{"compound": "BaRuRhP2", "space_group": "I-4m2", "system": "(100) surface, 5.9 Å film", "method": "PET-MAD-S 1.6 (machine-learned potential)", "surface energy σ [J m-2]": 1.39}
{"compound": "ordered Hf₀.₅Ti₀.₅MoN", "space_group": "No. 6", "system": "neutral hafnium interstitial, 24-atom supercell", "method": "HSE06 hybrid DFT", "remark": "doubtful: the average over energy may be far from the value at the Fermi level itself, and can even change the other way", "density of electronic states g(E) within roughly 0.4 eV on either side of the Fermi level [states/eV per atom]": 0.326}
{"compound": "B3P2As", "space_group": "Pmm2", "system": "Ge substituting for B (site 2 of 4), 1 in 12", "method": "v2-sregTM", "calculated max. energy gap near EF [eV]": 0.860, "calculated energy separation between the highest filled and lowest empty states [eV]": 0.000}
{"compound": "ordered Zr₀.₅Ti₀.₅I₂", "system": "neutral missing zirconium atom in a sheet, 36 atoms per supercell, pure elements as reference", "method": "DFT (PBEsol)", "energy of formation [eV]": 1.44}
{"compound": "Mg3Au2In", "space_group": "Pmc21", "method": "r²SCAN+rVV10", "density of electronic states g(E) within roughly 0.4 eV on either side of the Fermi level [states/eV per atom]": 0.270}
{"compound": "WRh3", "space_group": "P63/mmc", "system": "Sr substituting for Rh, 8.33% Sr", "method": "r2SCAN meta-GGA", "density of electronic states g(E) within roughly 0.4 eV on either side of the Fermi level [states/eV per atom]": 0.744}
{"compound": "ordered Mg₂Hf₀.₅Zr₀.₅FeRh₄", "space_group": "No. 139", "method": "PBEsol+DMFT", "max. long-lived d moment (PM state) [μB]": 2.986, "max. instantaneous d moment [μB]": 3.111}
{"compound": "yttrium indium nitride Y₆In₂N", "space_group": "No. 225", "system": "(1 1 1) surface, 22.1-Å-thick slab", "method": "HSE06 hybrid DFT", "density of electronic states g(E) within roughly 0.2 eV on either side of the Fermi level [states/eV per atom]": 0.728}
{"compound": "Br₂CsF", "space_group": "No. 123", "method": "HSE06 hybrid DFT", "calculated VBM–CBM gap [eV]": 3.26}
{"compound": "ordered Cs₀.₅Rb₀.₅CaBi", "space_group": "No. 99", "system": "neutral missing bismuth atom (site 1 of 2), 24 atoms per supercell, pure elements as reference", "method": "HSE06 hybrid DFT", "remark": "doubtful: it includes the strain energy of another functional's geometry", "energy of formation [eV]": 3.65}
{"compound": "LaRu₂Ga₃ intermetallic", "space_group": "No. 191", "method": "r²SCAN+SOC", "density of electronic states g(E) within roughly 0.4 eV on either side of the Fermi level [states/eV per atom]": 0.752}
{"compound": "filled β-Mn-type Mo₃NPt₂(0 0 1) surface", "system": "6.8-Å-thick slab", "method": "MACE-MPA-0 (machine-learned potential)", "surface energy σ [J m-2]": 2.50}
{"compound": "barium hafnium nitride BaHfN₂", "space_group": "No. 129", "system": "tantalum on the hafnium site, 1 of 8 replaced", "method": "TASK", "remark": "doubtful", "net spin magnetization integrated over the cell [μB]": 0.185, "largest single-site spin moment (m_max) [μB]": 0.083}
{"compound": "YZr₂Ga₉ intermetallic", "space_group": "No. 123", "system": "neutral missing gallium atom (site 3 of 4), 24-atom supercell", "method": "r²SCAN+SOC", "density of electronic states g(E) within roughly 0.4 eV on either side of the Fermi level [states/eV per atom]": 0.337}
{"compound": "gamma-MnO2", "space_group": "C2/m", "system": "(001) surface, 15.0 Å film", "expt.": "MnO2 (β, P42/mnm): work function 5.38 eV (pyrolytic, high vacuum after heat treatment)", "method": "DFT (PBEsol)", "remark": "not the ground state; doubtful", "WF [eV]": 6.70}
{"compound": "Zr₃RhGa₅ intermetallic", "space_group": "No. 157", "system": "neutral gallium-on-zirconium antisite, 27 atoms per supercell, pure elements as reference", "method": "r2SCAN meta-GGA", "energy of formation [eV]": 2.21}
{"compound": "Zr₂FePt₉ intermetallic", "space_group": "No. 123", "system": "neutral iron-on-platinum antisite (site 4 of 4), 24 atoms per supercell, pure elements as reference", "method": "DFT (PBEsol)", "remark": "not the ground state", "energy of formation [eV]": 0.64}
{"compound": "C40 TaGe2", "space_group": "P6422", "system": "(0001) surface, 9.0 Å film", "method": "DFT (PBEsol)", "density of electronic states g(E) within roughly 0.2 eV on either side of the Fermi level [states/eV per atom]": 0.683}
{"compound": "TaMnPt₂ intermetallic", "space_group": "No. 139", "system": "hafnium on the tantalum site, 1 of 9 replaced", "method": "DFT (PBEsol)", "density of electronic states g(E) within roughly 0.4 eV on either side of the Fermi level [states/eV per atom]": 0.622, "spin polarization P close to the Fermi level [%]": -20.93, "net spin magnetization integrated over the cell [μB]": 24.86, "largest single-site spin moment (m_max) [μB]": 2.978}
{"compound": "titanium platinum nickel germanide Ti₄Pt₃NiGe₄", "space_group": "No. 115", "system": "arsenic on the germanium site (4-fold site), 1 of 16 replaced", "method": "HSE06 hybrid DFT", "remark": "doubtful: it includes the strain energy of another functional's geometry", "energy of substitution [eV]": 0.45}
{"compound": "ε-Au₃In(0 0 1) surface", "system": "10.3-Å-thick slab", "method": "HSE06 hybrid DFT", "remark": "doubtful: it includes the strain energy of another functional's geometry", "surface energy σ [J m-2]": 0.68}
{"compound": "akimotoite (MgSiO3)", "space_group": "R-3", "system": "Cr substituting for Mg, 1 in 8", "method": "PBEsol+DMFT", "max. long-lived d moment (PM state) [μB]": 3.889, "max. instantaneous d moment [μB]": 3.930}
{"compound": "Ca2Mg5Y", "space_group": "I4/mmm", "system": "(100) surface, 10.7 Å film", "method": "DFT-LDA", "density of electronic states g(E) within roughly 0.2 eV on either side of the Fermi level [states/eV per atom]": 0.768}
{"compound": "ZrBi", "space_group": "P4/nmm", "method": "HSE06 hybrid DFT", "density of electronic states g(E) within roughly 0.2 eV on either side of the Fermi level [states/eV per atom]": 0.472, "average electron speed at the Fermi level [10⁵ m/s]": 6.336}
{"compound": "Ni2GeO4", "space_group": "Fd-3m", "system": "Be substituting for Ni, 1 in 8", "method": "DD-RSH-CAM", "calculated max. energy gap near EF [eV]": 4.559, "calculated energy separation between the highest filled and lowest empty states [eV]": 4.559, "net spin magnetization integrated over the cell [μB]": 14, "largest single-site spin moment (m_max) [μB]": 1.833}
{"compound": "ordered AlAs₀.₅Sb₀.₅", "space_group": "No. 26", "method": "HSE06 hybrid DFT", "calculated VBM–CBM gap [eV]": 1.54}
{"compound": "Sc2Zr3Zn2", "space_group": "R3m", "system": "Au substituting for Zn (next to 4 Sc, 3 Zn and 4 Zr), 1 in 8", "method": "HSE06 hybrid DFT", "energy of substitution [eV]": -0.73}
{"compound": "ordered HfSe₁.₅Te₀.₅", "space_group": "No. 156", "system": "arsenic on the tellurium site (site 1 of 2), 1 of 8 replaced", "method": "optB88-vdW", "remark": "doubtful: it includes the strain energy of another functional's geometry", "energy of substitution [eV]": 0.90}
{"compound": "CsKS", "space_group": "Pnma", "method": "r2SCAN meta-GGA", "a-axis lattice constant [Å]": 8.626, "unit-cell edge length b [Å]": 5.179, "lattice constant c [Å]": 9.419, "density ρ [g/cm³]": 3.221, "mean nearest-neighbour (NN) spacing [Å]": 3.288, "mean nearest-neighbour (NN) distance of cesium for a coordination number of 13 [Å]": 3.870}
{"compound": "Ca₂IN₂(0 1 0) surface", "space_group": "No. 15", "system": "8.1-Å-thick slab", "method": "optPBE-vdW", "calculated lowest direct bandgap [eV]": 0.455}
{"compound": "LaNiCuGa", "space_group": "R3m", "system": "(11-20) surface, 8.4 Å film", "method": "HSE12s", "remark": "doubtful: it includes the strain energy of another functional's geometry", "surface energy σ [J m-2]": 1.22}
{"compound": "yttrium copper silicide YCuSi", "space_group": "No. 47", "system": "neutral boron interstitial, 24 atoms per supercell, pure elements as reference", "method": "PET-OMAD-S (machine-learned potential)", "energy of formation [eV]": 0.81}